Calculated properties

crystal	space group	case	theory	remark	result
hexagonal boron nitride	-	cobalt at the boron position (CoB), Δμi = 0 for all elements, relative to the elemental phases	HSE	a hybrid suits this metal reservoir poorly; not checked against measurements	formation energy with Fermi level in mid gap 6.03 eV; most stable charge with Fermi level in mid gap -1 e; formation energy with Fermi level at valence band top (charge +1) 5.04 eV; formation energy with Fermi level at valence band top (charge 0) 6.17 eV; formation energy with Fermi level at valence band top (charge -1) 8.79 eV; formation energy with Fermi level at valence band top (charge -2) 14.29 eV
cubic Sc2O3	Ia-3	La on Sc's site, on the 8a site with 6 O neighbours at a mean 2.12 Å, with the pure elements as reservoirs	r²SCAN with HSE06 band edges	not checked against measurements	formation energy with Fermi level in mid gap 1.78 eV; most stable charge with Fermi level in mid gap 0.00 e
diamond-cubic Ge	Fd-3m	Ga on Ge's site, with the pure elements as reservoirs	HSE	an unsure finite-size correction; not checked against measurements	formation energy with Fermi level in mid gap -0.10 eV; most stable charge with Fermi level in mid gap -1 e; formation energy with Fermi level at valence band top (charge -1) 0.28 eV
ordered Hf0.5Zr0.5O2	P-1	sodium at the hafnium position (NaHf), ordered compound, μi set to the pure elements	r²SCAN with HSE06 band edges	not checked against measurements	formation energy with Fermi level in mid gap 7.81 eV; most stable charge with Fermi level in mid gap -3 e
paratellurite (tellurium(IV) oxide)	-	sodium at the tellurium position (NaTe), Δμi = 0 for all elements, relative to the elemental phases	rev-vdW-DF2 with HSE06 band edges	not checked against measurements	formation energy with Fermi level in mid gap -0.42 eV; most stable charge with Fermi level in mid gap -3 e
MgO	Fm-3m	Er on Mg's site, with the pure elements as reservoirs	rev-vdW-DF2 with HSE06 band edges	the guest's 4f shell is frozen; not checked against measurements	formation energy with Fermi level in mid gap -0.19 eV; most stable charge with Fermi level in mid gap 1 e
anosovite-type tritantalum pentanitride	-	zinc at an interstitial site (Zn_i), Δμi = 0 for all elements, relative to the elemental phases	HSE	a lower state may be missing; not checked against measurements	formation energy with Fermi level in mid gap -0.37 eV; most stable charge with Fermi level in mid gap 2 e; formation energy with Fermi level at valence band top (charge +2) -2.65 eV
zinc-blende GaP	F-43m	Si on Ga's site, with the pure elements as reservoirs	rev-vdW-DF2 with HSE06 band edges	not checked against measurements	formation energy with Fermi level in mid gap 0.87 eV; most stable charge with Fermi level in mid gap 1 e
rhombohedral perovskite lanthanum aluminium oxide	-	hydrogen at an interstitial site (H_i), Δμi = 0 for all elements, relative to the elemental phases	rev-vdW-DF2 with HSE06 band edges	a lower state may be missing; not checked against measurements	formation energy with Fermi level in mid gap 1.20 eV; most stable charge with Fermi level in mid gap 1 e
indium mononitride (InN)	-	hafnium at the indium position (HfIn), Δμi = 0 for all elements, relative to the elemental phases	r²SCAN with HSE06 band edges	an unsure finite-size correction; not checked against measurements	formation energy with Fermi level in mid gap -5.07 eV; most stable charge with Fermi level in mid gap 1 e
tungstenite (tungsten(IV) sulfide)	P6_3/mmc	argon at an interstitial site (Ar_i), Δμi = 0 for all elements, relative to the elemental phases	r²SCAN+rVV10 with HSE06 band edges	a lower state may be missing; not converged with the cell's size; not checked against measurements	formation energy with Fermi level in mid gap 3.91 eV; most stable charge with Fermi level in mid gap 0.00 e
ferroelectric LiTaO3	R3c	Gd on Li's site, with the pure elements as reservoirs	rev-vdW-DF2 with HSE06 band edges	the guest's 4f shell is frozen; not checked against measurements	formation energy with Fermi level in mid gap -3.53 eV; most stable charge with Fermi level in mid gap 2 e